Computed values

## CF3* dissociation to CF2* + F* at the (110) surface of molybdenum
RPBE//rev-vdW-DF2 results
remark: further bonds break past the saddle
forward activation barrier from the adsorbed reactant: 0.08 eV